Calculated properties

an O vacancy with added F near the interface of orthorhombic HfO2(100) on amorphous SiO2, 0.7 Å into the orthorhombic HfO2 from interface 1 | TASK (remark: one site in one model; shallow levels aren't counted) | stable charge with the Fermi level at the VBM of orthorhombic HfO2 1 e | stable charge with the Fermi level at the CBM of orthorhombic HfO2 -1 e